First-principles data

Crystal	Symmetry	Case	Functional	Remark	Result
Pd<sub>6</sub>SnBi<sub>2</sub>	Cm	substitutional aluminum on the tin site, 1 in 4	optB88-vdW	doubtful: it includes the strain energy of another functional's geometry	substitution energy -1.0 eV
MoVS3Te	P-6m2	W substituting for Mo (next to 6 S), 1 in 6	r2SCAN+D3(BJ)	-	density of states within about 0.4 eV of the Fermi level 0.326 states/eV per atom; spin polarisation near the Fermi level -26.31 %; net spin moment of the cell 5.673 μB; largest spin moment on one atom 0.969 μB
AuCoF<sub>6</sub>	-	neutral fluorine-site vacancy (site 2 of 3) in a sheet, 32-atom cell	GGA-PBEsol	doubtful	ionization potential 7.5 eV
MnAu2Ag	I-4m2	(100) surface, 6.0 Å film	HSEsol	-	work function 4.5 eV